Simulation summary

According to r²SCAN, Au₂CoSc₈ in C2/m has a main component Vzz of the EFG tensor at Au of -20.3 ×10²¹ V/m² and a gold electric field gradient (EFG) asymmetry parameter of 0.50.
At the r²SCAN level, HfCoIr in Imma shows a main component Vzz of the EFG tensor at Hf of -2.36 ×10²¹ V/m², a hafnium electric field gradient (EFG) asymmetry parameter of 0.35, a magnitude of the Hf quadrupole coupling constant of 192 MHz, a highest-frequency Hf NQR line of 40.6 MHz and a cobalt electric field gradient (EFG) asymmetry parameter of 0.13.
According to r²SCAN, Sc4AuZnGa2 in R-3m has a main component Vzz of the EFG tensor at Au of 3.90 ×10²¹ V/m², a gold electric field gradient (EFG) asymmetry parameter of 0.00, a magnitude of the Au quadrupole coupling constant of 51.5 MHz and a highest-frequency Au NQR line of 25.8 MHz.
At the r²SCAN level, AuSr₂Zn in Amm2 shows a main component Vzz of the EFG tensor at Au of 16.8 ×10²¹ V/m², a gold electric field gradient (EFG) asymmetry parameter of 0.80, a magnitude of the Au quadrupole coupling constant of 222 MHz and a highest-frequency Au NQR line of 122 MHz.
According to r²SCAN, AuCo₂FeN in P4/mmm has a main component Vzz of the EFG tensor at Au of 2.14 ×10²¹ V/m², a gold electric field gradient (EFG) asymmetry parameter of 0.00, a magnitude of the Au quadrupole coupling constant of 28.3 MHz and a highest-frequency Au NQR line of 14.2 MHz.
At the r2SCAN+U+rVV10 level, AuCl₆TlV in P1 shows a main component Vzz of the EFG tensor at Au of -36.3 ×10²¹ V/m², a gold electric field gradient (EFG) asymmetry parameter of 0.30, a magnitude of the Au quadrupole coupling constant of 480 MHz and a highest-frequency Au NQR line of 243 MHz.
According to r²SCAN, AuMn₇N₂ in P4/mmm has a main component Vzz of the EFG tensor at Au of -0.09 ×10²¹ V/m², a gold electric field gradient (EFG) asymmetry parameter of 0.00, a magnitude of the Au quadrupole coupling constant of 1.16 MHz and a highest-frequency Au NQR line of 0.580 MHz.
According to r²SCAN, GePtSr in I4₁md has a main component Vzz of the EFG tensor at Pt of -27.1 ×10²¹ V/m² and a platinum electric field gradient (EFG) asymmetry parameter of 0.75.
According to r²SCAN, La6Ru3Au in P21/m has a main component Vzz of the EFG tensor at Au of -3.70 ×10²¹ V/m², a gold electric field gradient (EFG) asymmetry parameter of 0.13, a magnitude of the Au quadrupole coupling constant of 49.0 MHz and a highest-frequency Au NQR line of 24.6 MHz.
According to r2SCAN+rVV10, SrCaAu2Sb2 in P-3m1 has a main component Vzz of the EFG tensor at Au of 37.9 ×10²¹ V/m², a gold electric field gradient (EFG) asymmetry parameter of 0.00, a magnitude of the Au quadrupole coupling constant of 502 MHz and a highest-frequency Au NQR line of 251 MHz.
According to r2SCAN+rVV10, Br₆F₂Os in P2₁/c has a main component Vzz of the EFG tensor at Os of 7.16 ×10²¹ V/m², an osmium electric field gradient (EFG) asymmetry parameter of 0.73, a magnitude of the Os quadrupole coupling constant of 149 MHz and a highest-frequency Os NQR line of 80.8 MHz.
At the r²SCAN level, IrMgO₆Sm₂ in P2₁/c shows a main component Vzz of the EFG tensor at Ir of -29.5 ×10²¹ V/m² and an iridium electric field gradient (EFG) asymmetry parameter of 0.23.
According to r²SCAN, Ca3LaIr8 in P3m1 has a main component Vzz of the EFG tensor at La of 0.97 ×10²¹ V/m², a magnitude of the La quadrupole coupling constant of 4.85 MHz and a highest-frequency La NQR line of 1.04 MHz.
According to r2SCAN+rVV10, TlAuCl5 in P-1 has a main component Vzz of the EFG tensor at Au of 5.13 ×10²¹ V/m², a gold electric field gradient (EFG) asymmetry parameter of 0.30, a magnitude of the Au quadrupole coupling constant of 67.9 MHz and a highest-frequency Au NQR line of 34.4 MHz.
According to r²SCAN, Cu₂Ga₄Sr₃ in C2/m has a main component Vzz of the EFG tensor at Cu of 5.68 ×10²¹ V/m², a copper electric field gradient (EFG) asymmetry parameter of 0.28, a magnitude of the Cu quadrupole coupling constant of 30.2 MHz and a highest-frequency Cu NQR line of 15.3 MHz.
According to r²SCAN, CaPt2Zn5 in Immm has a main component Vzz of the EFG tensor at Pt of 11.0 ×10²¹ V/m² and a platinum electric field gradient (EFG) asymmetry parameter of 0.79.